| Compound | Case | Theory | Remark | Result |
|---|---|---|---|---|
| near-interface H interstitial in SiO2/Ge(001) | 4.2 Å into the Ge from interface 2, bonded to 2 Ge at charge +1, bonded to 1 Ge at charge -1 | HISS | one site in one model; its depth differs with its charge; the same calculation in HSE06 missed its lab check | trap energy ET − EV for the +1/0 transition, referenced to the Ge valence band 0.56 eV; trap energy ET − EV for the 0/-1 transition, referenced to the Ge valence band 0.63 eV |
| diffusion of the interstitial H along the Σ5 (210)[001] symmetric tilt grain boundary in rock-salt TiN | - | DFT (r2SCAN) | not checked against measurements | E_segr vs the same defect in bulk TiN (<0 = bound) -2.79 eV |